First-principles data

BaW2O6 [P-31m] | DFT-PBEsol | lowest zone-center optical phonon frequency (negative if imaginary) 67.17 1/cm | reflectivity at 589 nm 7.388 % | n(589 nm) 1.746 | extinction coefficient k at 589 nm 0.016 | n(193 nm) 1.924 | extinction coefficient k at 193 nm 0.777
CS14 [R-3m], external pressure of 4 GPa | evGW0@r2SCAN | calculated bandgap energy 3.9 eV
Zn8AlGa [C2/m] | WC | density of states within about 0.2 eV of the Fermi energy 0.293 states/eV per atom
YCuZnGe2 [I4mm] | DFT-r2SCAN | volumetric mass density 6.768 g cm⁻³ | ⟨dNN⟩ 2.534 Å | lattice parameter a 4.252 Å | unit-cell parameter c 9.857 Å | average distance from the Ge site to its 8 nearest neighbors 2.751 Å